Calculations on Zr on Sc's site in cubic Sc2O3 in Ia-3 (on the Sc site with 6 O neighbours at a mean 2.12 Å, net spin 0 μB at charge +1 and 1 μB at charge 0) with HISS (remark: one charge is never the lowest (negative U); from an extrapolated curve; such values missed their lab check) yield a Franck–Condon shift d_FC in charge state 0, from the geometry of charge state +1 of 1.21 eV and a S_HR in charge state 0, from the geometry of charge state +1 of 27. Calculations on the transition state of the gas-phase reaction Hf(CH3O)(MeCp)2(CH3) + cyclo[CH2SiH2CH2SiH2] → Hf(CH2SiH2CH2SiH2(cyclo[CHCHCHCHC(CH3)]))(CH3O)(MeCp)(CH3) (singlet path; second reactant: a molecular model of a carbosilane ring of two Si; surface modeled: a low-k organosilicate) with ωB97X-D3(BJ) (remark: another of the model's groups binds in the highest saddle, which may lie too low) yield a Mayer bond order of the additional C–Si bond between the two reactants of 0.23 and a sum of Hirshfeld charges on the atoms of the first reactant of 0.04 e. Calculations on single layer Sn2SeTe of SnS type (upper: Sn and Se, lower: Sn and Te) (in a form with the polar displacement turned along the zigzag axis, on the polar form's lattice) with r2SCAN+rVV10 (remark: not checked against measurements) yield a total energy minus that of the polar form of 71.33 meV per 4-atom cell. With ωB97M-V//ωB97X-D3(BJ), we obtain for the gas-phase dissociation Bi(NMe2)⁺ → Bi + NMe2⁺ (rearranged) (remark: not checked against measurements) an energy change on dissociation at 0 K of 0.43 eV. With HSE06 ΔSCF on r2SCAN geometries, we obtain for the Ga-Al pair (Ga_Zr–Al_Zr) in monoclinic zirconia (charge 0, atom: Ga with 5 O at 1.87 to 2.31 Å, part of the defect) (remark: such values missed their lab check, which had only other elements) a ΔE_B(Ga 2p) relative to Ga_Zr (q = -1) of 0.36 eV. Calculations on the removal of one surface atom as YBr3(g) on hydroxylated bixbyite Y2O3(111) with a bridging OH coverage of 3.1 per nm², in which 2.1 OH per nm² have been replaced by Br (1.94 nm² cell) with RPBE//r2SCAN+rVV10 (remark: not checked against measurements; an upper bound) yield a minimum removal energy over the sites sampled, any ligands coming from the surface of 9.07 eV. Calculations on Ru substituting for Sn in rutile tin dioxide (charge 0, spin 1, about D2h symmetry, nucleus: Sn with 6 O at 2.06 to 2.07 Å, 3.19 Å from the atom with the most spin, mean of 2 alike) with DD-PBE0 on HSE06 geometries yield a spin density integrated over the atom's Voronoi cell of -0.002 electrons. Calculations on F on O's site next to a vacancy of O in hexagonal La2O3 in P-3m1 (charge -3, spin 1, on the O site with 6 La at a mean 2.73 Å and the O site with 4 La at a mean 2.39 Å, about C1 symmetry, nucleus: O with 4 La at 2.36 to 2.45 Å, 5.97 Å from the atom with the most spin) with HSE (remark: the ground state is unsure) yield an isotropic part of the ¹⁷O hyperfine tensor of -3.86 MHz, a ¹⁷O anisotropic hfi parameter (A∥ − a)/2 of -0.40 MHz, a spin density integrated over the atom's Voronoi cell of 0.007 electrons, a site-projected net spin of s character (PAW sphere) of 0.001 electrons and an integrated p spin density inside the atomic PAW sphere of 0.003 electrons. Calculations on an In atom (neighbours O at 2.05, 2.07, 2.10, 2.16 and 2.18 Å; nearest metal Ga at 2.99 Å; 4.82 Å from the defect) at an O vacancy (charge +1; the missing O was bonded to 3 Ga; nearest metals Ga at 1.9 Å, Ga at 2.0 Å, Ga at 2.4 Å, Ga at 2.9 Å and In at 3.7 Å) in amorphous In-Ga oxide (In:Ga = 1:5) with HSE06 on r2SCAN geometries (remark: a learned potential made the glass; this form is never the stable one in HSE06) yield a spin-up minus spin-down s-electron count in the atomic PAW sphere of 0.002 electrons, a p component of the local spin magnetization in the PAW sphere of 0.002 electrons and a d component of the site-projected spin magnetisation (PAW sphere) of 0.001 electrons. Calculations on interstitial O in the Al2O3/Ge(001) interface region (6.7 Å into the Ge from interface 2, the lower (001) face of Ge against Al2O3, bonded to 2 Ge at charge 0) with TASK (remark: one site in one model; shallow levels aren't counted) yield a charge state stable for all Fermi levels in the Ge band gap of 0.00 e. Calculations on the reaction O-Si(SiCl3)Cl2* + H2 → O-SiH(SiCl3)Cl* + HCl (co-reactant's ligand exchange; following O-H* + Si2Cl6 → O-Si(SiCl3)Cl2* + HCl; the grafted Si is bonded to one O of the surface; SiCl3 = trichlorosilyl) on α-cristobalite SiO2(101) with 4.9 single silanols per nm² (1.63 nm² cell) with rev-vdW-DF2//r2SCAN+rVV10 (remark: r2SCAN+rVV10 missed its lab check on barriers) yield an E_act (adsorbed reactants → TS) of 1.93 eV, a ΔE‡ relative to separated reactants of 1.85 eV, a reverse barrier from the adsorbed products of 1.12 eV and an overall barrier E_b (biggest climb from any state to a downstream state, up to and including desorption) of 1.93 eV. Calculations on the O-C pair (O_N–C_B) in c-boron nitride (in its lowest form at each charge) with HSE (remark: not checked against measurements) yield a formation energy change ΔE_form at the VBM for defect charge -1 and a +1.5% hydrostatic change in cell volume of -228 meV, a strain-induced change in formation energy of the defect in charge state -1 with the Fermi level at the valence band maximum, most favourable orientation, (001) biaxial strain of +2% of -876 meV, a change in defect formation energy at -1% strain under uniaxial stress along [110] for charge state -1, most favorable orientation, Fermi level at the VBM of -128 meV and a change in defect formation energy at +1% strain under uniaxial stress along [110] for charge state -1, most favorable orientation, Fermi level at the VBM of -296 meV. With LC-ωPBE-D3(BJ)/SMD//B3LYP-D4, we obtain for the splitting of SiF3-OSiH3 (SiO2 model cluster) at the Si–O bond by H2O2 (its O–O bond remaining unbroken) under aqueous conditions (3 further explicit waters, etchant at 1 mol/L, associative path) (remark: this method missed its lab check; the change with temperature is unreliable) a log10 of the per-bond transition state theory rate in s⁻¹ at 80 °C in 1 M etchant of 2.2. Calculations on the reaction Ni(CH3NC(CH3)NCH2)(Me-amd)* → Ni(Me-amd)* + CH3NC(CH3)NCH2* on Al-terminated NiAl(100) (Me-amd: N,N'-dimethylacetamidinate) with RPBE//rev-vdW-DF2 (remark: an earlier saddle may be higher) yield a barrier height from the adsorbed reactant to the transition state of 1.21 eV. Calculations on a Zn atom (bonded to 5 O; 3.29 Å from the defect) at an O vacancy holding one H (charge +1; as H on metal; the missing O was bonded to 1 Ga and 2 Zn; nearest metals Ga at 1.7 Å, Zn at 1.9 Å, Zn at 3.3 Å, Zn at 3.3 Å and Ga at 3.3 Å) in amorphous Ga-Zn-O with Ga:Zn = 1:2 with HSE06 on r2SCAN geometries (remark: such values missed their lab check; a learned potential made the glass) yield a ⁶⁷Zn quadrupole coupling constant (C_Q) of -18.7 MHz. Calculations on aqueous Si-O bond cleavage of SiF3-OAl(OH)3⁻ (Al silicate cluster model) by H3PO4 (3 further explicit waters, etchant at 1 mol/L, associative path) with ωB97M-V/C-PCM//B3LYP-D4 (remark: this method missed its lab check; includes the metal's uptake of water; the metal may hold too few waters; forms with a further bridge, which can be much lower, were left out) yield a fourth transition-state free energy with respect to infinitely separated reactants (hydrogen transfer, 25 °C) of -3.2 kJ/mol, a ΔG(INT4) vs. separated reactants (adduct, 25 °C) of -9.4 kJ/mol, a Gibbs free energy of the fifth transition state (Si–O bond cleavage) relative to the separated reactants at 25 °C of 24.4 kJ/mol and a Gibbs energy ΔG of the post-reactive complex relative to the reactants at infinite separation (25 °C) of -1.3 kJ/mol. With r2SCAN ΔSCF on r2SCAN+rVV10 geometries, we obtain for an O atom (in C9H21O3Ti; bonded to C and Ti; one of 2 alike) of the adsorbed product of the step O-H* + Ti(OiPr)4 → O-Ti(OiPr)3* + iPrOH on hydroxylated monoclinic HfO2(-111), with 2.3 terminal OH, 2.3 bridging OH and 2.3 H2O per nm² (coverage 0.76 per nm²) (remark: not checked against measurements; the product may have lower forms) a ΔE_B O 1s vs. gas-phase Ti(OiPr)4 O bonded to C and Ti of -0.57 eV, an initial-state part of the O 1s shift (relative to O bonded to C and Ti in gaseous Ti(OiPr)4) of 0.51 eV and a final-state (screening) part of the O 1s shift (relative to O bonded to C and Ti in gaseous Ti(OiPr)4) of -1.08 eV. Calculations on an adsorbed Zr monomer on clean NiSi(010) (Miller indices referred to the Pnma cell with shortest edge b) with r2SCAN+rVV10 (remark: the thin slab distorts; the surface is metastable, as it has a lower form) yield a shortest distance to an Si atom at the transition state of the lowest-barrier hop of 2.45 Å, a perpendicular height at the transition state for the most favourable hop, referenced to the clean surface's highest atom of 1.50 Å, a Bader partial charge at the lowest-barrier hop's transition state of 1.16 e and a magnitude of the adatom's Hirshfeld spin moment at the transition state of the lowest-barrier hop of 0.34 μB. With r2SCAN on r2SCAN+rVV10 geometries, we obtain for 2H-phase MoSe2 (P63/mmc) with 4.17% Ru-for-Mo substitution (dopant concentration 6.7×10²⁰ cm⁻³) (bulk layered crystal, periodic array of neutral dopants, at the undoped r2SCAN+rVV10 lattice, site symmetry mm2, no spin-orbit coupling) (remark: not checked against measurements; another form is close in energy, and other methods may prefer it; other states lie between the host-like edges) a computed occupied–unoccupied gap of the doped cell on the sampled k-grid of 0.375 eV. Calculations on substitutional C on an O site with added F near the amorphous HfO2/amorphous InGaZnO4 interface (6.1 Å into the amorphous InGaZnO4 from interface 1) with HSE (remark: one site in one model; shallow levels aren't counted; includes a wider rearrangement of the stack) yield an equilibrium charge state over the entire bandgap of amorphous InGaZnO4 of 5 e. Calculations on the gas-phase reaction InH2(SiH3) → InH2 + SiH3 with a collision-limit estimate on PBE0-D3(BJ) (remark: not checked against measurements) yield a log₁₀ of the upper-bound high-pressure-limit rate coefficient in s⁻¹ at 200 °C of -11.2, a log₁₀ of the upper-bound high-pressure-limit rate coefficient in s⁻¹ at 300 °C of -6.3 and a log₁₀ of the upper-bound high-pressure-limit rate coefficient in s⁻¹ at 400 °C of -2.9. Calculations on substitutional Sb on the Ti site in amorphous Ti42Si8N50 (mean over sites) with r²SCAN (remark: not checked against measurements; a learned potential made the glass; some hops differ from the host atom's; sites were chosen for an easy hop of the host's atom) yield a defect-pair binding energy with a neighbouring V_Ti (positive: attractive, negative: repulsive) of 0.32 eV. Calculations on one Ti atom on free-standing monolayer 1H-MoS2 with one S vacancy in the upper face, at 2% biaxial tension with r2SCAN+rVV10 (remark: this method missed its lab check) yield an adsorption energy at the most stable site, relative to the isolated atom (positive = bound) of 5.31 eV, an energy of the transition state for crossing the sheet, with the free atom as zero of -1.59 eV, an energy change on moving one Ti atom from the bulk to its most stable site of -0.43 eV, an energy of the penetration transition state referenced to bulk Ti of 3.29 eV, an energy of the most strongly bound site measured from the adatom state on the pristine sheet of -2.69 eV and an energy of the penetration transition state referenced to the adatom on the pristine sheet of 1.03 eV. With HISS, we obtain for Ti on In's site in zinc-blende InP in F-43m (net spin 0 μB at charge +1 and 1 μB at charge 0) (remark: such values missed their lab check) a classical (Franck-Condon) emission energy for radiative electron capture at charge +1 of 1.11 eV, a vertical photoionisation energy for electron release from charge state 0 of 1.61 eV, a vertical emission energy for radiative capture of a hole by the defect in charge state 0 of 0.12 eV and a vertical photoionization energy for hole emission from charge state +1 of 0.62 eV.